First-principles data

- ordered Sn₀.₂₅Ge₀.₇₅Te₀.₂₅Se₀.₇₅ (Pm): DFT-LDA hole mass (harmonic mean over directions) 0.301 m_e
- ordered SnZr₀.₅Ti₀.₅O₃ (Pmm2): GGA-PBE (remark: doubtful) hole mass (harmonic mean over directions) 0.481 m_e